With DFT (PBEsol), we obtain for Cu6Pt5Co (space group P-62m) an E_mix (ref. CoCu and PtCu, both P63/mmc) of 16.40 meV per atom, a νH of 0.345, a polycrystalline P-wave velocity of 4.624 km s⁻¹, a S-wave velocity of the polycrystalline material of 2.251 km s⁻¹ and a Debye temperature ΘD from the average sound velocity of 319.6 K. With hybrid DFT (HSE06), we obtain for Co5PtCu6 (space group P-62m) (remark: doubtful) an E_mix (ref. CoCu and PtCu, both P63/mmc) of -30.66 meV per atom.